With HSE06, we obtain for the (100) surface of Na₂ZnPH (P2₁/m) (17.9 Å thick) an electron affinity of 0.88 eV.
Calculations on the (100) surface of Ti₄CoCu₃ (I4mm) (8.6 Å thick) with r2SCAN+rVV10 yield a surface energy of 2.10 J/m².
With r2SCAN+rVV10+SOC, we obtain for K-site Sr (Sr_K) (site 1 of 2) in K₄Ta₃NbO₁₂ (R3̄m) (substituted fraction x = 1/8) a substitution energy of -2.21 eV.
With PBEsol, we obtain for a thin film exposing the (112̄0) face of NbInS₂ (around 8 angstroms thick, outermost niobium swapped out for antimony) a calculated band gap of 0.00 eV.
Calculations on vanadium-site Ti (Ti_V) in V₂Ir₉Zn (P4/mmm) (substituted fraction x = 1/8) with r2SCAN yield a lattice constant a of 3.823 Å, a lattice constant c of 11.46 Å, a mean distance from the doped site to its 12 nearest neighbours of 2.713 Å and a change in volume per atom of 0.276 %.
With rVV10, we obtain for a neutral Li vacancy defect (Vac_Li) in tetragonal antiperovskite Li₂HOCl (40 atoms/cell) a net spin moment of the cell of 1 μB.
With OFR2, we obtain for the (001) surface of TiMoSi₄ (C2/m) (21.2 Å thick) a calculated band gap of 0.00 eV.
Calculations on ordered Ta₀.₅Nb₀.₅W₂ (P3̄m1) with PBEsol yield a lowest optical phonon at the zone centre (negative if imaginary) of 147.1 cm⁻¹.
Calculations on N-site O (O_N) in ZnPbTi₄N₂ (P6̄m2) (25% O doping) with LDA yield a density of states within about 0.4 eV of the Fermi level of 0.591 states/eV per atom.
Calculations on a neutral Cu vacancy defect (Vac_Cu) in Mg₄Au₃Cu (R3̄m) (32 atoms/cell) with r2SCAN yield a density of states within about 0.4 eV of the Fermi level of 0.272 states/eV per atom.
Calculations on neutral Ga on the In site (Ga_In) in InGa₂As₃ (Pmm2) (24 atoms/cell) with r2SCAN yield a mean outward shift of the defect site's first shell of neighbours of -0.131 Å and a largest shift of a host atom of 0.135 Å.
Calculations on TiZnIn₂ (P4/mmm) with HSE12s yield a bulk modulus of 93 GPa.
With r2SCAN, we obtain for the (0001) surface of MgNi₆Ga₈ (R3̄) (9.6 Å thick) a mean distance to the nearest neighbour of 2.407 Å, a distance between the film's outermost nuclei of 8.125 Å and a shortest distance between two atoms of 2.389 Å.
With r2SCAN+rVV10, we obtain for ZrPd₂Cu (Pmmn) a formation energy of -0.62 eV per atom.
Calculations on the (0001) surface of rhombohedral NdOF (6.5 Å thick) with LDA (VWN) yield a largest spin moment on one atom of 3.010 μB.
With HSEsol, we obtain for Ti₁₁PdIr₄ (Immm) (small pair separation) (remark: doubtful: it includes the strain energy of another functional's geometry) an interaction energy of the pair (negative for attraction) of 1.005 eV.
Calculations on FrLuS₂ (P6₃/mmc) with DSH yield a calculated widest gap near the Fermi level of 3.555 eV and a calculated gap between filled and empty levels of 3.555 eV.
Calculations on a neutral Ge vacancy (site 2 of 2) in Rb3KZn2Ge2 (Pm) (32-atom cell) with vdW-DF2 yield a net spin moment of the cell of 0.093 μB and a largest spin moment on one atom of 0.003 μB.
With PBEsol, we obtain for Hg2Zn2STe3 (Cm) a lowest optical phonon at the zone centre (negative if imaginary) of 21.56 cm⁻¹.
Calculations on NbTi₂Si₃C₆ (P3m1) with r2SCAN yield a lattice constant a of 3.201 Å and a lattice constant c of 16.12 Å.
Calculations on the (100) surface of MgZr₃ (Pmmn) (10.3 Å thick) with PBEsol yield a surface energy of 1.56 J/m².
With r2SCAN, we obtain for Cd substituting for Ga in CuGaSiSe4 (I-4) (1 in 5) a lattice constant a of 5.666 Å, a lattice constant c of 10.31 Å, a mean distance from the doped site to its 4 nearest neighbours of 2.623 Å and a change in volume per atom of 1.644 %.
Calculations on the (110) surface of Mg₃Y₂Sc (P4/mmm) (10.4 Å thick) with LDA (remark: doubtful: it includes the strain energy of another functional's geometry) yield a surface energy of 1.17 J/m².
With r2SCAN, we obtain for Ge-site Si (Si_Ge) (site 8 of 9) in Ge₉C (R3m) (substituted fraction x = 1/36) a lattice constant a of 3.879 Å, a lattice constant c of 47.48 Å, a mean distance from the doped site to its nearest neighbour of 1.886 Å and a change in volume per atom of -0.445 %.